Computed values

Task: estimate the ωB97M-V//ωB97X-D3(BJ) result for gaseous Ag(dmae) (name: (2-dimethylaminoethoxo)silver).
Answer: weight of Ag-centered 5s orbitals in the rearranged anion's excess-electron orbital 75 %, weight of O-centered 2p orbitals in the rearranged anion's excess-electron orbital 8 %, portion of the attached electron's MO in the rearranged anion not spanned by the occupied free-atom shells 13 % and √⟨r²⟩ for the orbital holding the added electron in the rearranged anion 2.3 Å